crystal  system  theory  remark  C_Q(²H) [MHz]  asymmetry η_Q of the quadrupole coupling tensor
a-InGaZnO4 (low density, 5.24 g/cc)  H atom (of a hydroxyl; nearest O at 0.976 and 2.00 Å; its O has Zn at 2.08 Å (which has 4 O), In at 2.21 Å (6 O), In at 2.47 Å (6 O)) at an O vacancy holding two H (charge +2; as one H on metal and a hydroxyl; the missing O was bonded to 1 In, 1 Ga and 1 Zn; nearest metals Ga at 1.6 Å, Zn at 2.0 Å, Zn at 3.0 Å, In at 3.0 Å and In at 3.6 Å)  LAK on r²SCAN geometries  such values missed their lab check, which had only other elements; a learned potential made the glass  0.266  0.05